Calculated properties

Task: estimate the r²SCAN + spin-orbit coupling result for K4CaUSi4O14 (space group P-4n2).
Answer: valence-band spin-splitting energy 0.00 meV and conduction-band spin splitting 0.00 meV

Task: estimate the r²SCAN result for Sc5PSe4 (space group I4/m).
Answer: elastic modulus c16 11.5 GPa

Task: estimate the r²SCAN+rVV10 result for RbPbInBr6 (space group P-31c).
Answer: average partial charge on rubidium by Bader partitioning 0.86 e, average partial charge on lead by Bader partitioning 1.21 e, average partial charge on indium by Bader partitioning 1.55 e and average partial charge on bromine by Bader partitioning -0.60 e

Q: What does r²SCAN+rVV10 give for ScSbTe (space group I4/mmm)?
A: The D(E_F) with spin-orbit interaction is 0.10 per eV per atom.